Calculated properties

## intermetallic Li2CuSn2 in #141
r2SCAN+SOC results
computed energy gap: 0.00 eV

## Rb2CaH4 in I4/mmm
GW (G0W0 from HSE06) results
computed energy gap: 6.30 eV